Computed values

CdHg2STe2 in Imm2 by DFT (r2SCAN) => formation energy -0.34 eV per atom